Computed values

LAK on r2SCAN geometries gives an O atom (bonded to 1 In and 3 Zn at 1.94 to 2.11 Å) in amorphous InGaZnO4 (cooled at 3 K/ps) (defect-free, quenched sample 7) (remark: such values missed their lab check; a learned potential made the glass) an oxygen-17 quadrupolar coupling C_Q of -1.76 MHz.
HSE06 on r2SCAN geometries predicts that an O atom (neighbours Ga at 1.84 Å (which has 4 O), Zn at 1.95 Å (4 O), Zn at 1.95 Å (4 O), Zn at 2.41 Å (4 O); 2.58 Å from the defect) at an O vacancy holding one H (charge +1; as H on metal; the missing O was bonded to 1 In and 2 Zn; nearest metals Zn at 1.8 Å, Zn at 1.9 Å, In at 2.8 Å, Zn at 2.8 Å and Zn at 3.3 Å) in amorphous indium gallium zinc oxide with an atomic ratio of In:Ga:Zn = 1:1:2 (remark: such values missed their lab check; a learned potential made the glass) has an oxygen-17 quadrupolar coupling C_Q of 3.63 MHz and an electric field gradient asymmetry parameter of 0.58.
r2SCAN meta-GGA gives an O atom (bonded to 2 Ga and 1 Zn; 2.94 Å from the defect) at an O vacancy (charge 0; the missing O was bonded to 3 Ga; nearest metals Ga at 1.4 Å, Ga at 1.7 Å, Ga at 2.1 Å, Ga at 3.5 Å and Ga at 3.5 Å) in amorphous indium gallium zinc oxide with an atomic ratio of In:Ga:Zn = 1:3:2 (remark: such values missed their lab check; a learned potential made the glass) an oxygen-17 quadrupolar coupling C_Q of 4.96 MHz and an electric field gradient asymmetry parameter of 0.36.